As measured, PbO2 (P42/mnm) has a density of 9375 kg/m³ (tetragonal, 293 K). According to r²SCAN+U, plattnerite (PbO₂) has a crystal density of 9.39 g cm⁻³ and a total density of states (TDOS) at EF of 0.043 per eV per atom.

At the DFT-r2SCAN level, CaHf₄O₉ (P1̄) shows a crystal density of 8.94 g cm⁻³, an energy relative to competing phases of 31 meV/atom and a cohesive energy Ec of 7.54 eV/atom.

At the DFT-r2SCAN level, quadruple perovskite CaCu₃Ti₄O₁₂ shows a crystal density of 5.06 g cm⁻³, an energy relative to competing phases of 11 meV/atom and a cohesive energy Ec of 5.91 eV/atom.

At the DFT-r2SCAN level, HoCoGe₂ (Cmcm) shows a crystal density of 8.88 g cm⁻³, an energy relative to competing phases of 16 meV/atom and a total density of states (TDOS) at EF of 0.41 per eV per atom.

According to r²SCAN+rVV10, K₃SnBS₅ (P1̄) has a crystal density of 2.47 g cm⁻³ and a cohesive energy Ec of 3.82 eV/atom.

At the DFT-r2SCAN level, CaNb₂O₄ (Pbcm) shows a crystal density of 5.48 g cm⁻³, an energy relative to competing phases of -80 meV/atom and a cohesive energy Ec of 6.69 eV/atom.

In the lab, BaCN2 (orthorhombic, Pn21a or Pnma) shows a density of 3.11 g/cm³ (single crystal, X-ray density, X-ray diffraction). According to r²SCAN+rVV10, tetragonal BaCN₂ has a crystal density of 4.59 g cm⁻³, an energy relative to competing phases of -424 meV/atom and a cohesive energy Ec of 5.87 eV/atom.

According to DFT-r2SCAN, BeHfN2 (Cm) has a crystal density of 8.36 g cm⁻³ and a cohesive energy Ec of 6.40 eV/atom.